Computed values

La2YSnO [P4/mmm] by DFT-r2SCAN → closest Y–O contact distance 2.35 Å, closest La–O contact distance 2.56 Å, closest La–Sn contact distance 3.48 Å
Cr2FeCo9 [P4/mmm] by DFT-r2SCAN → interband imaginary permittivity ε″ at 3 eV 19, interband imaginary permittivity ε″ at 5 eV 5.3
La2Ir3PtP4 [P-4m2, tetragonal], iridium-193 Mössbauer spectra by DFT-r2SCAN → ⟨δ⟩ relative to Ir metal -0.03 mm/s
CaSc3Al8 [R3m, rhombohedral] by DFT-r2SCAN → reflectance at 450 nm 55 %, reflectance at 550 nm 63 %, reflectance at 633 nm 61 %, reflectance at 650 nm 60 %